{"formula": "CoF3", "sg": "P3121", "xc": "r2SCAN+U", "mean Bader atomic volume of cobalt [Å3]": 7.1, "mean Bader atomic volume of fluorine [Å3]": 14.7}
{"formula": "Ni2IrGa", "sg": "P4/mmm", "xc": "r2SCAN + SOC", "MAE density [MJ/m³]": 2.07, "magnetic anisotropy energy (MAE) [meV per magnetic atom]": 0.32, "magnetocrystalline anisotropy field μ₀H_A [T]": 20, "magnetic hardness parameter": 6.32, "theoretical limit of the magnetic energy product (BH)_max [kJ/m³]": 13}
{"formula": "IrNb14Ti", "sg": "Cmmm", "case": "Ir-193 Mossbauer data", "xc": "r2SCAN", "electric quadrupole splitting at the iridium nucleus [mm/s]": 0.37, "principal EFG component Vzz at the Ir site [×10²¹ V/m²]": 2.36, "electric field gradient asymmetry η at the iridium nucleus": 0.30}
{"formula": "Zr3RhPt2In2Al", "sg": "Amm2", "xc": "r2SCAN", "principal EFG component Vzz at the Pt site [×10²¹ V/m²]": 35.6, "electric field gradient asymmetry η at the platinum nucleus": 0.31}
{"formula": "Sn3Ba4O10", "sg": "I4/mmm", "case": "La(Ba) defect, Wyckoff site 4e at 0, 0, 0.3, growth conditions giving the lowest defect formation energy", "xc": "r2SCAN with HSE06 band edges", "remark": "further charges may be stable", "formation energy with the Fermi level at midgap [eV]": -1.04}
{"formula": "Fe2Pd2Pt5", "sg": "C2/m", "xc": "r2SCAN + SOC", "Fe orbital magnetic moment (spin quantization axis along [1 0 −0.23]) [μ_B]": 0.068, "Pd orbital magnetic moment (spin quantization axis along [1 0 −0.23]) [μ_B]": 0.012, "μ_orb of Fe (spins ∥ [304]) [μ_B]": 0.047, "μ_orb of Pd (spins ∥ [304]) [μ_B]": 0.002}
{"formula": "HgPdGd", "sg": "P-62m", "xc": "r2SCAN", "electric field gradient asymmetry η at the gadolinium nucleus": 0.35, "principal EFG component Vzz at the Hg site [×10²¹ V/m²]": 6.83, "electric field gradient asymmetry η at the mercury nucleus": 0.43}
{"formula": "Ga2Zr5Ge", "sg": "I4/mcm", "xc": "r2SCAN", "magnetic transition temperature (MFA) [K]": 366, "Curie–Weiss temperature [K]": 345}
{"formula": "Ba3PS", "sg": "P21/m", "xc": "r2SCAN+rVV10", "formation energy relative to the convex hull [meV atom⁻¹]": 84, "energy of cohesion [eV atom⁻¹]": 4.21, "density [g/cm^3]": 3.88}
{"formula": "ZnPt6Ir", "sg": "C2/m", "case": "Ir-193 Mossbauer data", "xc": "r2SCAN", "electric quadrupole splitting at the iridium nucleus [mm/s]": 0.61, "principal EFG component Vzz at the Ir site [×10²¹ V/m²]": 3.44, "electric field gradient asymmetry η at the iridium nucleus": 0.96}
{"formula": "FeOCl", "sg": "Pmmn", "xc": "r2SCAN + SOC", "orbital moment μL of Fe for spins parallel to the a axis [μ_B]": 0.021, "Fe orbital magnetic moment (spin quantization axis along [0 1 −0.77]) [μ_B]": 0.020, "Cl orbital magnetic moment (spin quantization axis along [0 1 −0.77]) [μ_B]": 0.004}
{"formula": "InAl3Sb4", "sg": "P-43m", "case": "Sb vacancy", "xc": "DD-RSH-CAM", "remark": "further charges may be stable", "trap level Et − Ev (+1/-1) [eV]": 0.66, "trap depth Ec − Et (+1/-1) [eV]": 0.88, "trap level Et − Ev (-1/-3) [eV]": 1.43, "trap depth Ec − Et (-1/-3) [eV]": 0.11}